First-principles data

| Compound | Space group | Case | Theory | Remark | Result |
|---|---|---|---|---|---|
| a-InGaZnO₄ with OH coverage of 6.9 nm⁻² | - | surface Zn atom (bonded to 4 O; 2.6 Å below the adsorbate-free surface's top heavy atom) beside the adsorbed product of the step O-H* + O-HfCl3* → (O)2HfCl2* + HCl (earlier: HfCl4 binds at O-H and loses Cl as HCl), at a coverage of 0.86/nm² | r2SCAN on r2SCAN+rVV10 geometries | one small patch, and a learned potential made the glass; the surface is metastable, as it has a lower form; the product may have lower forms | initial-state Bader charge of Zn (no core hole) 1.30 e; q_Bader(Zn) with the core hole (hole charge included) 1.89 e |
| gas-phase reaction W(CO)5(SMe2) → W(CO)4(SMe2) + CO | - | - | a collision-limit estimate on r2SCAN-D4//PBE0-D3(BJ) | not checked against measurements | log10 of the upper-bound first-order rate constant (s⁻¹) in the high-pressure limit at 200 °C -2.6; log10 of the upper-bound first-order rate constant (s⁻¹) in the high-pressure limit at 300 °C 1.0; log10 of the upper-bound first-order rate constant (s⁻¹) in the high-pressure limit at 400 °C 3.6 |
| amorphous SiO2 with 4.1 OH per nm² | - | MoO2Cl2 adsorbed on a full inhibitor layer of HCOOH (bound by HCOOH + OH* → CHO2* + H2O; 4.1 per nm²), less one molecule per cell,, 1.45 nm² cell | transition-state theory on HSE06-D3(BJ)//r2SCAN+rVV10 | not checked against measurements; one patch of a glass that a learned potential made; the slab has a lower form; with estimated vibrations | activation energy for molecular desorption from the Arrhenius equation at 400 °C 1.11 eV; log10 of the rate coefficient for molecular desorption in s⁻¹ at 250 °C 7.2; log10 of the rate coefficient for molecular desorption in s⁻¹ at 400 °C 9.7; log10 of the rate coefficient for molecular desorption in s⁻¹ at 550 °C 11.2 |
| Co (cobalt) | P6₃/mmc | cleavage fracture on a (0001) plane decorated with In_Co substitutional defects, In at the cleaved surface after relaxation, In areal density 4.78 nm⁻², i.e. 1 per 4 in-plane primitive cells, uncharged cell, interlayer spacing 1.98 Å at the cut | DFT-PBEsol | - | partial charge on indium from Bader analysis 0.30 e; shortest indium-cobalt distance 2.609 Å; height of indium relative to the outermost substrate atom 0.88 Å; atomic magnetic moment of indium 0.08 μB |
| monoclinic HfO2 | P21/c | Na on Hf's site, charge -2, spin 1/2, about C1 symmetry, nucleus: Hf with 7 O at 2.05 to 2.23 Å, 3.16 Å from the atom with the most spin | DFT-HSE06 | this charge is never the stable one; the isotropic part lacks core polarization | A_iso(¹⁷⁷Hf) -4.59 MHz; dipolar ¹⁷⁷Hf hyperfine coupling constant T (A∥ = a_iso + 2T) -0.18 MHz |
| two-step thermal ALD cycle for Ru on Ru(0001) (Ru(cymene)(chd) followed by H₂O) | - | doses: 10 Pa for 2 s then 100 Pa for 10 s, with 5 s purges, chd: 1,3-cyclohexadiene, cymene: p-cymene | a mean-field microkinetic model on rev-vdW-DF2 (worse than guessing on published processes) | this model missed its lab check; the model has no sink for the precursor's carbon, so any that stays limits growth; no sign that the precursor is stable; rests on which adsorbates are assumed to crowd each other; the precursor may go on decomposing, so the real window may end far lower; the film may be impure | maximum deposition temperature within the ALD window, scanned from 50 to 400 °C 400 °C |
| GaAs (F-43m) with a substitutional tin concentration of 1.4×10²¹ cm⁻³ (6.25% of the gallium sublattice) | - | neutral dopants in a periodic supercell, undoped r2SCAN lattice parameters | DFT-r2SCAN | the same calculation in HSE06 missed its lab check | spin-orbit correction to the optical effective mass m*_opt in a rigid-band model of the pristine host at equal electron density 0.0 % |
| Ru-decorated Σ9 (114)[1-10] symmetric tilt grain boundary in bcc Mo | - | occupying Mo lattice sites, 1.19 solutes per nm² | DFT-r2SCAN | - | minimum Ru-Mo internuclear distance 2.49 Å; Q_Bader of solute Ru -1.05 e; increase in normal expansion over the pure, solute-free grain boundary -0.04 Å |
| B-decorated Σ3(112)/[1-10] STGB in fcc-Ir | - | interstitial, 1.38 solute atoms/nm² | LAK + Landauer transport | the same calculation in r2SCAN missed its lab check on pure metals' clean boundaries; may not be converged | Δγ_GB (specific resistance change from the clean GB) -0.034 fΩ m²; specific resistance 0.569 fΩ m²; ⟨R⟩, average electron reflection probability 52.8 %; Landauer conductance divided by cross-sectional area 0.9271 ×10¹⁵ S/m² |
| the reaction cyclo[CH2CH2CH2CH2CH]* → cyclo[CH2CH2CH2CHCH]* + H* on Co/Si-terminated CoSi(100) | - | - | rev-vdW-DF2 | not checked against measurements | energy of reaction with all species adsorbed separately -0.03 eV |
| wurtzite AlN | P63mc | Ni on Al's site, neutral, 3 unpaired electrons, 1e20 defects/cm³ | PBEsol (partly with r2SCAN force constants) + T-matrix and Boltzmann transport | the same calculation in r2SCAN missed its lab check; leaves out scattering by the defect's spin or reorientation | in-plane (⊥ c) lattice thermal conductivity at 300 K 164 W/(m·K); κ_ph(300 K) along c 160 W/(m·K) |
| Ga₂O₃ in the amorphous phase | - | O atom (of a hydroxyl; neighbours Ga at 1.88 Å (which has 5 O), Ga at 2.08 Å (6 O); H at 0.968 Å; 0.97 Å from the defect) at interstitial H (charge -1; as a hydroxyl; nearest metals Ga at 2.4 Å, Ga at 2.4 Å, Ga at 2.8 Å, Ga at 3.2 Å and Ga at 3.4 Å) | HSE06 on r2SCAN geometries | such values missed their lab check; a learned potential made the glass; metals trap two of the electrons, and in HSE06 such forms are almost never as stable as charge +1; includes a lasting rearrangement of the glass; the sign means little, as η is near 1 | ¹⁷O NMR quadrupolar coupling parameter C_Q 6.82 MHz; EFG tensor asymmetry 0.94 |